Task: estimate the r²SCAN+rVV10 result for the (10-11) surface of TiS (P-6m2).
Answer: E_surf 1.83 J m⁻²

Q: What does PBEsol give for the (0001) surface of Ti-Ir-Al compound Ti3Ir3Al2 (#160)?
A: The E_surf is 1.93 J m⁻².

Q: What does r²SCAN+rVV10 give for the (100) surface of TiPtSi (titanium platinum silicide) (#62)?
A: The E_surf is 2.73 J m⁻².

Task: estimate the r2SCAN result for a melilite-type ZnBa2Ge2O7(001) slab.
Answer: E_surf 0.92 J m⁻²

Task: estimate the r2SCAN result for the (0001) surface of SrMg2As2 (strontium magnesium arsenide) (#164).
Answer: E_surf 0.71 J m⁻²

Q: What does r²SCAN+rVV10 give for the (001) surface of V5Se2 (vanadium selenide) (#139)?
A: The E_surf is 0.25 J m⁻².

Task: estimate the r2SCAN result for the (311) surface of Ti3V3C (Fd-3m).
Answer: E_surf 2.29 J m⁻²

Q: What does r2SCAN give for the (110) surface of CaLaAuSi3 (Fmmm)?
A: The E_surf is 1.03 J m⁻².

Task: estimate the r2SCAN result for the (110) surface of Sc2AlSi (scandium aluminum silicide) (#38).
Answer: E_surf 1.37 J m⁻²

Task: estimate the r2SCAN result for the (112) surface of MgIrSi (magnesium iridium silicide) (#62).
Answer: E_surf 1.52 J m⁻²

Task: estimate the r2SCAN result for the (010) surface of Th2Al3Si4 (thorium aluminum silicide) (#64).
Answer: E_surf 0.92 J m⁻²

Q: What does r²SCAN+rVV10 give for the (110) surface of Ta3Ru5B2 (P4/mbm)?
A: The E_surf is 3.49 J m⁻².

Q: What does r²SCAN+rVV10 give for a Sb4AsO16P3(010) slab (#8)?
A: The E_surf is 0.94 J m⁻².

Q: What does r2SCAN give for the (211) surface of Ta2TcOs (Fm-3m)?
A: The E_surf is 3.02 J m⁻².

Task: estimate the r2SCAN result for a h-RuHfP(11-21) slab.
Answer: E_surf 1.75 J m⁻²

Task: estimate the r²SCAN+rVV10 result for the (511) surface of rock-salt ScN (Fm-3m) (remark: may be polar).
Answer: E_surf 3.09 J m⁻²

Q: What does r2SCAN give for the (111) surface of Zr2Cu2Si3 (zirconium copper silicide) (#129)?
A: The E_surf is 1.92 J m⁻².

Task: estimate the r²SCAN+rVV10 result for an As4Se4(010) slab (#14).
Answer: E_surf 0.18 J m⁻²

Q: What does r2SCAN give for the (110) surface of Y4MgPd (F-43m)?
A: The E_surf is 1.10 J m⁻².

Q: What does r2SCAN give for a Ga2BeSiN4(102) slab (#121)?
A: The E_surf is 2.29 J m⁻².

Task: estimate the r²SCAN+rVV10 result for the (10-12) surface of Ca-Al compound CaAl5 (#191).
Answer: E_surf 1.04 J m⁻²

Q: What does r2SCAN give for a Sc4PSe3(201) slab (#65)?
A: The E_surf is 0.62 J m⁻².

Q: What does r2SCAN give for the (012) surface of CsCuSe4 (cesium copper selenide) (#19) (remark: may be polar)?
A: The E_surf is 0.21 J m⁻².

Task: estimate the r2SCAN result for the (10-11) surface of Nb-Co-Ga compound Nb2Co3Ga (#194).
Answer: E_surf 2.62 J m⁻²

Q: What does r2SCAN give for the (03-4) surface of Mn3Fe9Rh (P1)?
A: The E_surf is 2.26 J m⁻².

Task: estimate the r2SCAN result for the (10-11) surface of NaSrP (sodium strontium phosphide) (#189) (remark: may be polar).
Answer: E_surf 0.72 J m⁻²

Q: What does r2SCAN give for the (10-1) surface of Fe-Co compound Fe2Co13 (#12)?
A: The E_surf is 2.71 J m⁻².

Q: What does r2SCAN give for a NaCl-type VH(331) slab?
A: The E_surf is 2.07 J m⁻².

Q: What does r2SCAN give for the (100) surface of SnGe11N16 (Pm)?
A: The E_surf is 1.64 J m⁻².

Task: estimate the r2SCAN result for the (100) surface of LiGaS2 (Pna21).
Answer: E_surf 0.56 J m⁻²

Task: estimate the r2SCAN result for an In3GeO6(10-11) slab (#148) (remark: may be polar).
Answer: E_surf 0.79 J m⁻²

Q: What does r2SCAN give for the (112) surface of HfNbSi (P4/nmm)?
A: The E_surf is 2.39 J m⁻².